First-principles data

Task: estimate the DFT (r2SCAN) result for Au2 Pt3 in P-3m1, No. 164.
Answer: a 2.794 angstrom, c 11.93 angstrom, crystal density 20.15 g/cm3, average nearest-neighbour interatomic distance 2.794 angstrom, minimum first-shell distance around Pt 2.794 angstrom and longest Pt–neighbour distance in the first coordination sphere 2.894 angstrom